{"formula": "the reaction SiH2Cl* → SiHCl* + H* on Co/Si-terminated CoSi(100)", "xc": "optB88-vdW//rev-vdW-DF2", "remark": "not checked against measurements", "reaction energy with each species adsorbed separately [eV]": 0.25}
{"formula": "amorphous SiO2 with 4.1 OH per nm²", "case": "reaction MoF6 → MoF5* + F* at a full inhibitor layer of acetic acid (bound by AcOH + OH* → C2H3O2* + H2O; 3.4 per nm²), less one molecule per cell,, 1.45 nm² cell", "xc": "optB88-vdW//r2SCAN+rVV10", "remark": "not checked against measurements; one patch of a glass that a learned potential made; the slab has a lower form", "adsorbed-product state energy with respect to the isolated reactants [eV]": -0.08}
{"formula": "decomposition of surface-bound Ru(CH3NC(CH3)NCH2) to adsorbed Ru and adsorbed CH3NC(CH3)NCH2 on ruthenium (0001)", "xc": "optB88-vdW//rev-vdW-DF2", "remark": "this method puts whole depositions too far uphill", "reaction energy with each species adsorbed separately [eV]": -0.25}
{"formula": "amorphous Si2N2O with 1.7 NH2, 3.4 OH and 3.4 NH per nm²", "case": "etch step (*NH)2(*O)SiF + HF(g) + H2O(g) → (*NH)2SiF2 + *OH + H2O(g) (HF breaking the Si-O back bond, with H2O as the proton's relay), at the Si that starts bonded to F at 1.59, O at 1.64, N at 1.69 and N at 1.71 Å, whose 1.64 Å bond breaks, 1.18 nm² cell", "xc": "rev-vdW-DF2//r2SCAN+rVV10", "remark": "not checked against measurements; its edge-sharing tetrahedra may be unusually reactive; one patch of a glass that a learned potential made; one site of one small amorphous model; the surface is metastable, as it has a lower form", "energy of the separated products relative to the separated reactants [eV]": -0.73, "energy of reaction from infinitely separated reactants to surface-bound products prior to desorption [eV]": -1.24, "desorption energy of the gas-phase product [eV]": 0.52}